DFT results

r2SCAN predicts that InP in P6_3mc (WZ, (0001)[1-100] shear loading, other σ_ij = 0) has a normal strain ε_n across the shear plane at γ = 21% of -0.1 %, a normal strain ε_n across the shear plane at γ = 24.5% of -0.3 %, a normal strain ε_n across the shear plane at γ = 28% of -0.5 %, a normal strain ε_n across the shear plane at γ = 31.5% of -0.8 %, a normal strain ε_n across the shear plane at γ = 35% of -1.1 % and a normal strain ε_n across the shear plane at γ = 38.5% of -1.5 %.
r2SCAN gives AlMo3 in Pm-3n (Cr3Si-type phase, under pure shear stress on (001) along [110]) a normal strain ε_n across the shear plane at γ = 21% of 1.4 %, a normal strain ε_n across the shear plane at γ = 24.5% of 1.8 %, a normal strain ε_n across the shear plane at γ = 28% of 2.3 %, a normal strain ε_n across the shear plane at γ = 31.5% of 2.7 %, a normal strain ε_n across the shear plane at γ = 35% of 3.1 % and a normal strain ε_n across the shear plane at γ = 38.5% of 4.1 %.
r2SCAN gives Rh in Fm-3m (in shear on (001) along [110], other stresses relaxed) a normal strain ε_n across the shear plane at γ = 1.4% of 0.0 %, a normal strain ε_n across the shear plane at γ = 3.5% of 0.2 %, a normal strain ε_n across the shear plane at γ = 7% of 0.8 % and a normal strain ε_n across the shear plane at γ = 10.5% of 1.7 %.
r2SCAN predicts that Si2Ti in P6_222 (C40 structure, (0001)[01-10] shear, all other stress components relaxed) has a normal strain ε_n across the shear plane at γ = 1.4% of 0.0 %, a normal strain ε_n across the shear plane at γ = 3.5% of 0.0 %, a normal strain ε_n across the shear plane at γ = 7% of 0.0 %, a normal strain ε_n across the shear plane at γ = 10.5% of -0.1 %, a normal strain ε_n across the shear plane at γ = 14% of -0.3 % and a normal strain ε_n across the shear plane at γ = 17.5% of -0.7 %.
r2SCAN gives OZn in P6_3mc (WZ, isotropic in-plane tensile strain in (11-20), out-of-plane σ_zz = 0) an out-of-plane strain at 12% biaxial strain of -8.3 %, an out-of-plane strain at 13% biaxial strain of -8.6 %, an out-of-plane strain at 13.5% biaxial strain of -8.6 %, an out-of-plane strain at 14% biaxial strain of -8.6 %, an out-of-plane strain at 14.2% biaxial strain of -8.4 % and an out-of-plane strain at 14.5% biaxial strain of -8.4 %.
r2SCAN+rVV10 gives S2Zr in P-3m1 (1T, (0001)[2-1-10] shear, other stresses relaxed) (remark: the indices depend on the axes' setting, which may be turned 180° about c from the usual one) a normal strain ε_n across the shear plane at γ = 1.4% of 0.0 %, a normal strain ε_n across the shear plane at γ = 3.5% of 0.2 %, a normal strain ε_n across the shear plane at γ = 5.2% of 0.5 %, a normal strain ε_n across the shear plane at γ = 6.1% of 0.7 %, a normal strain ε_n across the shear plane at γ = 7% of 0.9 % and a normal strain ε_n across the shear plane at γ = 8.7% of 1.3 %.
r2SCAN gives Ag3Sn in Pmmn (D0a structure, axes b < c < a, in shear on (010) along [100], other stresses relaxed) a normal strain ε_n across the shear plane at γ = 12.1% of 2.2 %, a normal strain ε_n across the shear plane at γ = 14% of 2.9 % and a normal strain ε_n across the shear plane at γ = 17.5% of 4.1 %.
r2SCAN predicts that O2Ti in P4_2/mnm (rutile-type structure, shear on (010) along [001], other stresses relaxed) has a normal strain ε_n across the shear plane at γ = 1.4% of 0.0 %.
r2SCAN predicts that Al3Nb in I4/mmm (tI8 D0₂₂, shear loading on (110) toward [1-11], all other stresses relaxed) has a normal strain ε_n across the shear plane at γ = 1.4% of 0.0 %, a normal strain ε_n across the shear plane at γ = 3.5% of 0.0 %, a normal strain ε_n across the shear plane at γ = 7% of 0.1 %, a normal strain ε_n across the shear plane at γ = 10.5% of 0.1 %, a normal strain ε_n across the shear plane at γ = 14% of 0.2 % and a normal strain ε_n across the shear plane at γ = 17.5% of 0.3 %.
r2SCAN gives BeCu in Pm-3m (fully relaxed (110)[001] shear deformation) (remark: past the first instability in r2SCAN) a normal strain ε_n across the shear plane at γ = 14% of 3.4 %, a normal strain ε_n across the shear plane at γ = 17.5% of 4.8 %, a normal strain ε_n across the shear plane at γ = 21% of 6.3 %, a normal strain ε_n across the shear plane at γ = 24.5% of 7.9 % and a normal strain ε_n across the shear plane at γ = 28% of 9.3 %.
r2SCAN gives MgAl2O4 in Fd-3m (spinel structure, in shear on (111) along [11-2], other stresses relaxed) (remark: past the first instability in r2SCAN) a normal strain ε_n across the shear plane at γ = 35% of -0.8 %, a normal strain ε_n across the shear plane at γ = 38.5% of -0.7 %, a normal strain ε_n across the shear plane at γ = 42% of -0.5 %, a normal strain ε_n across the shear plane at γ = 45.5% of 0.0 %, a normal strain ε_n across the shear plane at γ = 49% of 0.9 % and a normal strain ε_n across the shear plane at γ = 50.7% of 1.5 %.
r2SCAN predicts that Ni3Sn4 in C2/m (Ni3Sn4-type structure, axes b < c < a, β = 105°, in shear on (010) along [001], other stresses relaxed) has a normal strain ε_n across the shear plane at γ = 21% of 2.5 %, a normal strain ε_n across the shear plane at γ = 22.8% of 2.9 % and a normal strain ε_n across the shear plane at γ = 24.5% of 3.3 %.